Computed values

Al2ZnNb (No. 119) by r²SCAN => mean Bader charge (Nb) -0.15 e, mean Bader charge (Zn) -0.75 e, mean Bader charge (Al) 0.45 e
C5H4IN2O2Rh (P21/c) by r2SCAN+rVV10 => nearest neighbours (N–H) 1.02 Å, nearest neighbours (C–H) 1.08 Å, nearest neighbours (C–O) 1.15 Å, nearest neighbours (C–N) 1.34 Å, nearest neighbours (Rh–C) 1.83 Å, nearest neighbours (H–I) 2.68 Å
PtPdSrP (No. 44) by r²SCAN => states at the Fermi level 0.33 per eV per atom
WGaAcO6 (No. 149) by r²SCAN => energy of formation -2.73 eV per atom
AgPtAsS2 (Cmc21) by r²SCAN => shear modulus 24.8 GPa, Young's modulus 68.9 GPa, Poisson ratio 0.39, density 7.57 g/cm³, hydrostatic bulk modulus 102 GPa, universal anisotropy index 6.1
Ba2KP5 (No. 36) by r2SCAN+rVV10 shifted to the HSE06 gap => refractive index at long wavelengths 2.88, electronic permittivity 8.27, refractive index at 589 nm 3.18, birefringence at long wavelengths 0.514, birefringence at 589 nm 1.022, onset of direct absorption at 1 per μm 1.60 eV
Cu3LaBa2O6 (No. 123) by r2SCAN+U => net moment 0.00 μB per atom
SnNi2Sc2 (No. 71) by r²SCAN => electrons per atom (filled shells, Sc 3d) 1.9, band centre from the Fermi level (filled shells, Sc 3d) -2.16 eV, electrons per atom (filled shells, Ni 3d) 8.9, band centre from the Fermi level (filled shells, Ni 3d) -2.11 eV, electrons per atom (filled shells, Sn 5s) 1.4, band centre from the Fermi level (filled shells, Sn 5s) -8.44 eV
orthorhombic Cu2BaSe2 by r²SCAN => field gradient Vzz (Ba) -5.18 ×10²¹ V/m², field gradient's asymmetry (Ba) 0.03, quadrupole coupling size (Ba) 29.6 MHz, highest NQR line (Ba) 14.8 MHz
GaZn4Cu3 (No. 51) by r²SCAN => mean Bader basin volume (Cu) 12.9 Å³, mean Bader basin volume (Zn) 12.7 Å³, mean Bader basin volume (Ga) 14.5 Å³
GaRuMg2Ba (No. 123) by r²SCAN => absorption of a small sphere in water (400 to 700 nm) 15 μm²/μm³, absorption of a small sphere in water (700 to 1350 nm) 12 μm²/μm³
Ni3La4C5 (No. 12) by r²SCAN => reflectance (450 nm) 40 %, reflectance (550 nm) 45 %, reflectance (633 nm) 47 %, reflectance (650 nm) 48 %